DFT results

A15 niobium-three-tin, Nb-site Co (Co_{Nb}), 1 in 24 by HSE06 hybrid DFT -> energy of substitution 1.03 eV
B4PAs2Sb (R3m), C substituting for B (next to 4 As), 1 in 16 by PBEsol+D3 (remark: doubtful: it includes the strain energy of another functional's geometry) -> energy of substitution 2.95 eV
CrB-type zirconium monosilicide, Si-site Au (Au_{Si}), 1 in 12 by DFT (PBEsol) -> energy of substitution 1.04 eV
CuIr7 (Fm-3m), Cu-site Li (Li_{Cu}), 1 in 4 by DFT (PBEsol) -> energy of substitution -1.16 eV
Au2Nb (P6/mmm), Au-site In (In_{Au}), 1 in 18 by r2SCAN+SOC (remark: doubtful: it includes the strain energy of another functional's geometry) -> energy of substitution 0.68 eV
beta-zinc diphosphide, Zn-site Bi (Bi_{Zn}) (site 1 of 2), 1 in 16 by r2SCAN meta-GGA -> energy of substitution 3.79 eV
Re3TaS4Te4 (R3m), Ta-site vanadium, 1 in 4 by r2SCAN meta-GGA -> energy of substitution 0.02 eV
L21 AlCu2Ti, Al-site Cd (Cd_{Al}), 1 in 8 by r2SCAN meta-GGA -> energy of substitution 0.97 eV
AgTe3I (Pmna), Te-site S (S_{Te}) (3-fold site), 1 in 24 by r2SCAN+D3(BJ) (remark: doubtful: it includes the strain energy of another functional's geometry) -> energy of substitution 0.02 eV
SnIn (P-6m2), In-site Pb (Pb_{In}), 1 in 18 by OFR2 (remark: doubtful: it includes the strain energy of another functional's geometry) -> energy of substitution 0.01 eV
PdGeSe3 (C2/m), Sb substituting for Se (site 1 of 3), 1 in 18 by HSE06 hybrid DFT (remark: doubtful: it includes the strain energy of another functional's geometry) -> energy of substitution 1.37 eV
Nb3Zr3C2N4 (P4mm), Nb-site Pb (Pb_{Nb}) (site 1 of 3), 1 in 12 by SOGGA (remark: doubtful: it includes the strain energy of another functional's geometry) -> energy of substitution 5.91 eV